Simulation summary

Formula, Space group, Functional, V/N [Å^3/atom]
Sc2PSb, P63/mmc, DFT (PBEsol), 21.1
Pb5SSe3Te, R3m, r2SCAN meta-GGA, 29.9
Ba2LaBiO6, C2/m, SevenNet-0 (machine-learned potential), 17.6
Sc2Co2Al, Immm, DFT-LDA, 14.8